Simulation summary

Pd₂Cu₂Au₅ [P-1]; r²SCAN; mean interband ε2 from 800 to 2500 nm 21
Sr2La4Sb3O2 [I4/mmm]; r2SCAN+rVV10; mean interband ε2 from 800 to 2500 nm 11